First-principles data

We ran WC on Zr4NbN5 [No. 166] (remark: doubtful: it includes the strain energy of another functional's geometry) and found that its formation energy is -1.80 eV per atom.